Calculated properties

We ran LAK on r²SCAN geometries on an O atom (bonded to 2 In, 1 Ga and 1 Zn; 2.96 Å from the defect) at an O vacancy (charge +2; the missing O was bonded to 1 In, 1 Ga and 2 Zn; nearest metals Zn at 2.1 Å, Zn at 2.2 Å, Ga at 2.2 Å, In at 2.3 Å and Ga at 2.9 Å) in amorphous InGaZnO4 generated with a cooling rate of 3 K/ps (remark: such values missed their lab check; a learned potential made the glass) and found that its ¹⁷O quadrupole coupling C_Q (eQV_zz/h) is -2.02 MHz.